Simulation summary

Task: estimate the DFT (r2SCAN) result for Ni at the bcc-Mo Σ17 (530)[001] symmetric tilt grain boundary (substituted for the most compressed Mo atom, one solute atom per 0.87 nm² of grain boundary) (remark: this method missed its lab check).
Answer: energy change on moving the solute from a substitutional site in bulk Mo to the segregation site -0.92 eV

Q: What does DFT (r2SCAN) give for Y-segregated Mo(110)/TiN(001) coincidence interface (substituting on the most open Mo site, one solute atom per 0.84 nm², matched at 12:10 surface cells, rotated by 26.2°, TiN strained by -1.9% and -4.1%) (remark: not checked against measurements; an idealized interface, with no sites tried inside the TiN)?
A: The energy change on moving the solute from a substitutional site in bulk Mo to the segregation site is -1.61 eV.